Simulation summary

1. GaIn₄P₃As₂ (#8): B1WC calculated energy gap 1.07 eV